Calculated properties

According to RPBE//rev-vdW-DF2, the reaction Al(CH3CH(CH2)CH3)3(g) + Ru(dmbd)(CO)3(g) → RuAl(s) + dmbd(g) + 3 CH3C(CH2)CH3(g) + 3 CO(g) + 3/2 H2(g) (dmbd: 2,3-dimethylbutadiene) (remark: this method missed its lab check, putting depositions too far uphill) has a reaction energy (electronic) of 2.59 eV, a reaction free energy at 200 °C with each gas at 1 bar of -2.59 eV, a reaction free energy at 300 °C with each gas at 1 bar of -3.53 eV and a reaction free energy at 400 °C with each gas at 1 bar of -4.48 eV.
According to dielectric-dependent range-separated hybrid r2SCAN, Cl on N's site beside Cl on N's site in free-standing monolayer h-BN (remark: a charge is only barely stable) has a stable defect charge q (E_F = midgap) of 0.00 e, a stable charge state, max. of 2 e and a stable charge state, min. of -2 e.
At the r2SCAN with HSE06 band edges level, Ba(Ga) in 3C-GaP (remark: this method missed its lab check) shows an acceptor ionization energy (−1/0) of 1.12 eV and a charge-state transition level (−1/0) under the CBM of 1.14 eV.
At the ωB97X-D3(BJ) level, the pre-reactive complex of the abstraction Ti(CH₃)Cl₃ + OH → Ti(CH₂)Cl₃ + H₂O in the gas phase (doublet spin state) shows a C–H distance (bond broken in the reaction) of 1.10 Å, a Mayer bond order (MBO) of the C–H bond cleaved during the reaction of 0.92, an O-H bond distance (bond that forms during the reaction) of 2.92 Å and a Mayer bond order of the O–H bond formed in the reaction of 0.00.